First-principles data

According to PBE, Hf$_2$O$_8$SiZr in P2, #3 (constrained to the Hf$_2$ZrTiO$_8$ lattice) has an average electron effective mass of 1.07 m₀.